DFT results

[RPBE//rev-vdW-DF2] the reaction CH3CH2CH2CH3* → CH3CH2CH2CH2* + H* on Ir(211) (remark: not checked against measurements): energy change of the surface reaction, each species adsorbed on its own = -0.53 eV
[transition-state theory on ωB97M-V//r2SCAN+rVV10] amorphous Si3N4 with 4.3 NH2 and 4.3 NH per nm², carrying the product of N-H* + Ru(C6H6)(chd) → N-Ru(C6H6)(chd·H)*, reaction Ru(C6H6)(chd·H)* + H2 → RuH(C6H6)(chd·H)* + H* (with that H on an atom that held the fragment), 1.16 nm² cell, gas at 10 Pa (remark: not checked against measurements; a lower path may exist; its edge-sharing tetrahedra may be unusually reactive; one patch of a glass that a learned potential made; the precursor's own reaction is doubtful; the slab has a lower form; with estimated vibrations): base-10 logarithm of the unimolecular rate constant from the adsorbed state in s⁻¹ at 250 °C = 6.8
[scalar-relativistic r2SCAN] C–Sc pair (neutral atoms, isolated), lowest-lying state found, classical elastic scattering, repulsive part of the interaction, Sc initially at rest, vs. C lab kinetic energy (remark: not checked against measurements): nuclear stopping cross-section εn at an incident energy of 127 eV = 80.7 eV Å², nuclear stopping cross-section εn at an incident energy of 380 eV = 140 eV Å², nuclear stopping cross-section εn at an incident energy of 1267 eV = 198 eV Å², nuclear stopping cross-section εn at an incident energy of 3802 eV = 233 eV Å²
[r²SCAN] hexagonal ruthenium (Ru) [#194], 1/3[-12-10](10-10) slip, biaxially stretched by 2% in the plane: modulus of the Burgers vector for this slip = 2.758 angstrom
[HSE06 on r2SCAN geometries] melt-quenched amorphous InGaZnO4 (quench rate 270 K/ps), In atom (bonded to 5 O; 3.69 Å from the defect) at interstitial H (charge +1; as a hydroxyl; nearest metals Zn at 2.3 Å, In at 2.5 Å, Zn at 2.8 Å, In at 2.9 Å and Zn at 3.1 Å) (remark: such values missed their lab check, which had only other elements; a learned potential made the glass): nuclear quadrupole interaction constant C_Q(¹¹⁵In) = 200 MHz
[LAK on r2SCAN geometries] amorphous Ga-Zn oxide (Ga:Zn = 1:1), Zn atom (bonded to 5 O; 3.09 Å from the defect) at an O vacancy holding one H (charge +1; as H on metal; the missing O was bonded to 3 Ga; nearest metals Ga at 1.7 Å, Ga at 2.0 Å, Ga at 2.7 Å, Zn at 3.2 Å and Zn at 3.2 Å) (remark: such values missed their lab check; a learned potential made the glass): electric quadrupole interaction constant C_Q(⁶⁷Zn) = 13.4 MHz
[TASK] vacant O site with 2 N occupying 2 adjacent O sites, near the amorphous HfO2/amorphous In2O3 interface, d_int = 2.4 Å (in a-In2O3, from interface #1) (remark: one site in one model; the glass itself may hold the carrier; the same calculation in HSE06 missed its lab check): (+3/+1) charge transition level above the a-In2O3 VBM = 0.72 eV
[r2SCAN-D4//ωB97X-D3(BJ)] polar dissociation of an isolated GeBr2I2 molecule to GeBrI2⁺ and Br⁻ by electron impact (remark: not checked against measurements): 0 K thermochemical limit for the reaction = 7.39 eV